Computed values

compound	space group	system	functional	remark	substitution energy E_sub [eV]
GeSb2Se2Te2	R3m	Cd(Sb) (next to 6 Se), site fraction 1/8	LDA	doubtful: it includes the strain energy of another functional's geometry	-0.5
calcite-type GaBO3	R-3c	Ge substituting for Ga, 1 in 8	r2SCAN	-	3.3
SnSi2Ge3	P3m1	Al(Sn), site fraction 1/4	PBEsol	doubtful	-0.2
β-silicon nitride	-	Bi(Si), site fraction 1/12	PET-OMat-S (machine-learned potential)	-	8.0
ordered Si0.5Sn0.5	R3m	Bi(Sn) (next to 4 Sn), site fraction 1/16	MACE-MPA-0 (machine-learned potential)	-	0.4
MgCd4ZnTe6	Cm	Al(Cd) (site 4 of 4), site fraction 1/12	PBE	doubtful	0.8
ordered Ge0.2Si0.8	C2/m	Al(Ge), site fraction 1/6	PET-OMAD-S (machine-learned potential)	-	0.7
geversite (platinum diantimonide)	-	Cu(Pt), site fraction 1/8	r2SCAN	-	2.2
CdS (cadmium(II) sulfide)	I4/mmm	Ga(Cd), +3% (001) epitaxial strain, dopant fraction 1/16	PET-OMat-S (machine-learned potential)	-	0.3
SnGe2N4	Imma	O(N) (next to 3 Ge and 1 Sn), site fraction 1/16	PBEsol	doubtful	-1.9
HfO2 (hafnium dioxide)	Pbca	N(O) (4-fold site), site fraction 1/32	PBEsol	-	5.5
CuOsO3	R-3c	Ag(Cu), site fraction 1/8	PBE	-	1.1
ordered Zr0.5Ti0.5Si	Pmc2_1	In(Si) (next to 2 Si, 3 Ti and 4 Zr), site fraction 1/16	PBE	doubtful: it includes the strain energy of another functional's geometry	2.3
Mg2HgS2Se	P3m1	Bi substituting for Se, 1 in 4	PBEsol	-	1.9
RuNiAl2	Fm-3m	Au(Ni), site fraction 1/8	MS2	doubtful: it includes the strain energy of another functional's geometry	1.0
Ca3BN3	P4/mmm	Si(N) (next to 1 B), site fraction 1/12	LAK	doubtful: it includes the strain energy of another functional's geometry	5.1
In3PAs2	Pmm2	Ge(P), site fraction 1/4	SCAN	doubtful: it includes the strain energy of another functional's geometry	1.3
YAlN2	R-3m	Mg(Y), site fraction 1/7	PET-OMat-S+D3(BJ) (machine-learned potential)	-	1.9
Sn3GeO8	P2	In substituting for Sn (site 2 of 3), 1 in 6	PBEsol	-	2.4
Ti3Ta3Al2C4	P-3m1	Nb(Ta) (6-fold site), site fraction 1/12	PET-OMat-S (machine-learned potential)	-	0.3
TiNbB2	Amm2	Mg(Ti), site fraction 1/7	r2SCAN	-	2.7
Heusler Co2MnSi	-	In(Si), site fraction 1/8	SevenNet-l3i5 (machine-learned potential)	-	1.8
LuCoMnSi2	I-4m2	Ti substituting for Lu, 1 in 5	PBE	-	1.2
TaMoC2	P-6m2	N(C), site fraction 1/24	PBE	-	-1.7